Formula, Symmetry, System, Theory, Remark, Result, measured
Mg3 O4 Zn1, "P-6m2, no. 187", -, DSH, -, calculated band gap 5.81 eV, -
F2 Sr1, "P-62m, no. 189", in the unit cell of BaF2, HSE06+BSE, -, binding energy of the lowest Q = 0 exciton 1.448 eV; excitation energy of the lowest-lying bright excitonic state 6.487 eV; RI at 589 nm (incl. excitons) 1.572, unstrained F2 Sr1 (Fm-3m): refractive index = 1.459 (at 300 nm)
At1 Cl2 Li3, "Imm2, no. 44", +1.2% isotropic strain within the (001) plane, DFT-r2SCAN, -, volume per atom 25.0 Å³/atom, -
Al2 Se2 Te1, "I4_1md, no. 109", -, DFT (LDA), doubtful, electron band mass 0.19 m₀, -
Cu1 Ni1 Te1, "F-43m, no. 216", under an applied pressure of 10 GPa, DFT (LDA), -, mean density of states in a window of roughly ±0.2 eV centred on EF 0.427 states/eV per atom; avg. Fermi velocity vF 7.081 10⁵ m/s, -
Al5 P4 Sb1, "Imm2, no. 44", -, SG4, -, volume per atom 21.8 Å³/atom, -
S5 Se5 Sn2 Zr3, "P3m1, no. 156", -, HSE06+D3(BJ), -, calculated smallest direct gap 1.633 eV; reciprocal of the direction-averaged inverse hole effective mass 0.284 m₀, -
AuSI, P-1, -, r²SCAN+D3(BJ), -, cell length a 5.489 Å; b-axis length 5.988 Å; length of lattice vector c 5.840 Å; ρ 6.927 g/cm^3; ⟨dNN⟩ 2.380 Å; mean nearest-neighbour distance of I 2.653 Å, -
Al1 Ga1 Pt2, "I4/mmm, no. 139", -, DFT-r2SCAN, -, E_f -0.73 eV/atom, -
MgCdSi2As4, I-4, -1.2% uniaxial strain along [110], rev-vdW-DF2, -, calculated smallest direct gap 1.148 eV, -
Ca2 Cl2 S1, "P-3m1, no. 164", -, CAM-B3LYP, -, calculated smallest direct gap 8.421 eV, -
Al3 As3 Ga1 Sb1, "Cm, no. 8", -, DFT (LDA), -, calculated band gap 0.87 eV, -
cubic perovskite BaNbO3, Pm-3m, at 10 GPa, DFT-PBEsol, -, bulk modulus 232 GPa, -
Ge1 Hf1 O4, "I4_1/a, no. 88", -, r²SCAN+D3(BJ)-ATM, -, calculated band gap 5.03 eV, -
Br1 H4 K5, "Immm, no. 71", -, PBEsol+D3, -, E_f -0.67 eV/atom, -
V2Fe, P-3m1, at 5 GPa, DFT (LDA), -, mean density of states in a window of roughly ±0.2 eV centred on EF 0.596 states/eV per atom, -
AlB4P3As2, R3m, at 1.5 GPa, PET-OMAD-S (machine-learned potential), -, volume per atom 13.8 Å³/atom, -
chalcopyrite ZnSiN2, -, +2.4% biaxial (001) strain at constant perpendicular cell length, DFT-HSE06, -, calculated band gap 4.35 eV, -
Al1 As3 In3 P1, "Cm, no. 8", -, DFT-PBEsol, -, volume per atom 26.0 Å³/atom, -
Hg1 Ni4 Sb1, "C2/m, no. 12", -, MACE-MPA-0 (machine-learned potential), -, E_f 0.09 eV/atom, -
Y2In2AlN5, R-3m, -, DFT-r2SCAN, -, volume per atom 12.5 Å³/atom, -
Cd1 Mg4 S4 Se1, "I-4m2, no. 119", -4.5% biaxial (110) strain at constant perpendicular cell length, DFT-PBEsol, without LO-TO splitting, ω_max(Γ) 423 cm⁻¹, -
Al2 As1 P1, "P3m1, no. 156", under an applied pressure of 1 GPa, DFT-r2SCAN, -, volume per atom 21.4 Å³/atom, -
Ag1 Nb1 O4 Rb2, "I-42m, no. 121", -, DFT-PBEsol, -, ρ 4.512 g/cm^3; ⟨dNN⟩ 2.132 Å; cell length a 5.128 Å; length of lattice vector c 12.20 Å; average Ag-site bond length (4 nearest neighbors) 2.369 Å, -
Al1 Ir2 Zn1, "P4/mmm, no. 123", -, DFT-r2SCAN, -, cell length a 2.989 Å; length of lattice vector c 6.014 Å; ρ 14.73 g/cm^3; ⟨dNN⟩ 2.585 Å, -
Cd6 S1 Se7 Zn2, "P3m1, no. 156", +4.5% biaxial (0001) strain at constant perpendicular cell length, DFT-HSE06, -, calculated band gap 1.46 eV, -
Cs1 Pd1 Rb1 S2, "Imm2, no. 44", -, DFT-HSE06, -, calculated band gap 2.22 eV, -
Ru1 Te1 Ti1, "F-43m, no. 216", -, GLLB-SC, -, calculated band gap 1.41 eV, -
Li1 Pd1 Ti1 Tl1, "F-43m, no. 216", in the unit cell of LiTiPdAl, PBE0, -, calculated smallest direct gap 2.202 eV, -
BiGaF6, R-3, +1% biaxial strain in the (11-20) plane, DFT-PBEsol, without LO-TO splitting, ω_max(Γ) 573 cm⁻¹, -
In8 Pb1 Sn1, "C2/m, no. 12", -2.4% isotropic strain within the (010) plane, DFT-HSE06, -, mean density of states in a window of roughly ±0.2 eV centred on EF 0.416 states/eV per atom; mean biaxial stress (tension positive) -0.541 GPa, -
LuInSi2O7, C2, -, DFT-PBEsol, -, longitudinal sound speed in the polycrystalline material 6.510 km/s; transverse wave speed cT in a polycrystalline solid 3.346 km/s; elastic-constant Debye temperature TD 483.2 K, -